DFT (r2SCAN) gives Fe4DyGe2 (P42/mnm) an average Bader volume of Dy of 16.4 Å³, an average Bader volume of Fe of 13.1 Å³ and an average Bader volume of Ge of 18.6 Å³.
DFT (r2SCAN) predicts that MnZr3 (P4/mmm) has an average Bader volume of Zr of 21.4 Å³ and an average Bader volume of Mn of 20.8 Å³.
DFT (r2SCAN) predicts that Ir8Ni2Co (C2/m) has an average Bader volume of Co of 9.2 Å³, an average Bader volume of Ni of 9.8 Å³ and an average Bader volume of Ir of 14.8 Å³.
r2SCAN+rVV10 gives Ra6Po5 (C2/m) an average Bader volume of Ra of 41.0 Å³ and an average Bader volume of Po of 63.8 Å³.